Compound; Symmetry; System; Theory; Remark; Result
gas-phase silyl group transfer between SiH2Cl2 and Si2Cl6 producing SiHCl2SiCl3 and SiHCl3; -; -; PW6B95-D3(BJ)//ωB97X-D3(BJ); not checked against measurements; activation enthalpy at 298 K (from separated reactants, singlet path) 249.5 kJ/mol
a-InZnO (In:Zn = 1:5); -; "O atom (bonded to 2 In and 2 Zn; 2.96 Å from the defect) at interstitial H (charge +1; as a hydroxyl; nearest metals Zn at 2.4 Å, In at 2.8 Å, Zn at 2.8 Å, Zn at 2.8 Å and In at 2.9 Å)"; r2SCAN; "not checked against measurements; a learned potential made the glass; includes a lasting rearrangement of the glass; without the cell's charged background, about 0.2 eV higher per unit of positive charge; with the core hole its sign may differ"; "initial-state O 1s binding-energy shift (relative to its element's mean in the defect-free film) -0.14 eV; initial-state O 1s binding-energy shift (relative to the same atom without the defect) 0.09 eV"
GaAl7N8; Cm; Na on Ga's site, an ordered alloy; DD-RSH-CAM; this charge state isn't settled; "distance from the Na atom to its nearest neighbour, N (charge +1) 2.19 Å; displacement of the Na atom from the lattice site (charge +1) 0.11 Å; distance from the Na atom to its nearest neighbour, N (charge -1) 2.15 Å; displacement of the Na atom from the lattice site (charge -1) 0.03 Å; distance from the Na atom to its nearest neighbour, N (charge -2) 2.16 Å; displacement of the Na atom from the lattice site (charge -2) 0.01 Å"
Hf0.5Zr0.5O2 (T phase, P42/nmc symmetry); -; clamped to the polar phase's (101) plane at +1% biaxial strain, in its own lowest orientation, one quasi-random Hf16Zr16O64 cell; PBEsol; the same calculation in r2SCAN+rVV10 missed its lab check; "mean static permittivity (at fixed strain) 65.3; static permittivity normal to the film (at fixed strain, with its fourfold axis at about 45° to the film's normal) 51.6; lowest principal static permittivity (at fixed strain) 18.6; middle principal static permittivity (at fixed strain) 84.0; highest principal static permittivity (at fixed strain) 93.3"
gas-phase reaction Si(SiMe3)4 → Si(SiMe3)3 + SiMe3; -; -; a collision-limit estimate on PBE0-D3(BJ); not checked against measurements; "log10 of an upper bound on the high-pressure rate constant in s⁻¹ (200 °C) -13.4; log10 of an upper bound on the high-pressure rate constant in s⁻¹ (300 °C) -7.3; log10 of an upper bound on the high-pressure rate constant in s⁻¹ (400 °C) -3.0"
CuAu-I ordered In0.5Ga0.5As; -; Mg hopping between interstitial positions, an ordered alloy, path: the lowest for long-range travel within one plane, charge +2; HSE06; "a rival form or path lies close; not checked against measurements"; "lowest principal value of the saddle's elastic dipole less the ground state's orientation average (positive if it expands the crystal) -1.3 eV; middle principal value of the saddle's elastic dipole less the ground state's orientation average (positive if it expands the crystal) 2.0 eV; highest principal value of the saddle's elastic dipole less the ground state's orientation average (positive if it expands the crystal) 3.1 eV"
corundum (Al2O3); -; Re at the Al position; r2SCAN; the spin is unsure; "unpaired electrons (charge +4) 0.0; unpaired electrons (charge +3) 1; unpaired electrons (charge +2) 2; unpaired electrons (charge +1) 3; unpaired electrons (charge 0) 2; unpaired electrons (charge -1) 1"
gas-phase dissociative electron attachment e⁻ + P(vinyl) → P⁻ + C2H3; -; -; CCSD(T)//ωB97X-D3(BJ); not checked against measurements; thermochemical threshold energy at 0 K 2.86 eV